At the HSE06+D3(BJ) level, AsSeCl in #156 shows an atomic volume of 23 A^3/atom.